Computed values

## hydroxylated α-Al2O3(0001) (15.3 bridging OH/nm²), Al atom (in C4H13AlN; bonded to 2 H and N, and to 2 O of the surface) of the adsorbed product of the step O-H* + AlH3(NEtMe2) → O-AlH2(NEtMe2)* + H2, surface concentration Γ = 0.73 nm⁻²
r2SCAN ΔSCF on r2SCAN+rVV10 geometries results
remark: its lab check passed, but had no case like this; the product may have lower forms
binding energy offset of the aluminum 2p3/2 photoemission peak from the substrate's own peak: -0.18 eV
Al 2p3/2 initial-state shift vs. the substrate line: -0.16 eV
Al 2p3/2 final-state shift vs. the substrate line: -0.02 eV